Calculated properties

| Formula | Space group | Case | Method | Result | observed |
|---|---|---|---|---|---|
| Cu$_5$(BO$_3$)Se | P2$_1$/c | - | r2SCAN+rVV10 | formation energy from the elements -0.81 eV per atom | - |
| Cu3MgSi4O12 | Pmna | double counting: following, bands: r2scan, kelvin: 600 | r2SCAN+DMFT at 600 K, paramagnetic | DMFT long-time local moment along one axis in the paramagnetic state, maximum over sites 0.87 Bohr magnetons; largest instantaneous local magnetic moment along one axis from DMFT 0.94 Bohr magnetons | - |
| CuMgNi$_2$O$_4$ | I4/mcm | - | HSE06 hybrid DFT | largest site-resolved magnetic moment 1.68 Bohr magnetons; magnetic polarization J 0.00 T; FM stabilisation energy against the most favourable competing order -83 meV per magnetic atom | - |
| Y$_2$PtO$_5$ | Pbcn | - | r2SCAN meta-GGA | atomic volume 12.7 A^3/atom | - |
| silicon pyrophosphate | R$\bar{3}$ | - | r2SCAN meta-GGA | bulk modulus B 94 GPa | - |
| (151)-oriented Cu$_4$PdO$_5$ surface | Cccm | - | r2SCAN meta-GGA | ionization potential 5.44 eV | - |
| Co4NiIr5 | Amm2 | double counting: fixed, bands: pbesol, kelvin: 600 | PBEsol+DMFT at 600 K with a fixed double counting, paramagnetic | paramagnetic DMFT band gap 0.0 eV; effective mass enhancement from dynamical mean-field theory 1.79; DMFT Sommerfeld coefficient C$_{el}$/T per formula unit 75.3 mJ/(mol K²); DMFT long-time local moment along one axis in the paramagnetic state, maximum over sites 0.76 Bohr magnetons; largest instantaneous local magnetic moment along one axis from DMFT 1.66 Bohr magnetons | - |
| BWO | Fmm2 | - | r2SCAN+rVV10 | crystal density 9.46 g/cm^3; cohesive energy 5.29 eV per atom | Bi2WO6 (Pca21): density 9.5 g/cm³ |
| Hg2W9O27 | P-62m | - | HSE06 hybrid DFT | crystal density 7.61 g/cm^3; energy relative to competing phases 58 meV/atom | - |
| YZn$_2$MoO$_6$ | P4$_2$/n | - | r2SCAN meta-GGA | computed smallest direct gap 0.29 eV | - |
| HgNbSe$_3$ | Cmcm | - | r2SCAN+rVV10 | computed energy gap 0.00 eV | - |
| silicon monoxide | Pmna | - | r2SCAN+rVV10 | crystal density 2.31 g/cm^3; energy relative to competing phases 435 meV/atom; cohesive energy 5.69 eV per atom | SiO (phase not stated): density 2.24 g/cm³ |
| cobalt(II) titanate | R$\bar{3}$ | - | r2SCAN+U | energy lowering from the most stable collinear to a spiral spin structure 0.0 meV per magnetic atom; spin-spiral twist rate q 0 ° per nm; departure from collinearity between the closest mutually rotated neighbouring moments in the spiral 0.00 deg; fraction of the spin-twist energy cost canceled by competing exchange interactions 0.00 % | - |
| FeInHf$_2$O$_6$ | P$\bar{1}$ | - | r2SCAN+U | crystal density 7.54 g/cm^3; energy relative to competing phases 135 meV/atom | - |
| Nb$_3$Mn$_3$GeSiB | P$\bar{6}$ | - | DFT (PBEsol) | bulk modulus B 225 GPa | - |
| Ni$_4$CoGeO$_8$ | F$\bar{4}$3m | - | HSE06 hybrid DFT | largest site-resolved magnetic moment 3.03 Bohr magnetons; magnetic polarization J 0.25 T | - |